{"compound": "MnPd11", "space_group": "Immm", "system": "-0.8% biaxial strain in the (001) plane", "method": "GGA-PBEsol", "remark": "not the ground state", "longest Pd–neighbour distance in the first coordination sphere [Å]": 2.772, "lattice strain perpendicular to the (001) planes [%]": 1.162}
{"compound": "UCo2P2", "space_group": "P4/nmm", "method": "GGA-PBEsol", "remark": "doubtful", "total magnetic moment per atom [μB/atom]": 0.4}
{"compound": "Cd3ZnS3Te", "space_group": "P3m1", "system": "at 2 GPa", "method": "Stillinger-Weber (force field)", "V/N [Å³/atom]": 25}
{"compound": "CdN4H8Cl2", "space_group": "C2/m", "method": "PBEsol+D3", "remark": "doubtful: it includes the strain energy of another functional's geometry", "heat of formation [eV/atom]": -0.6}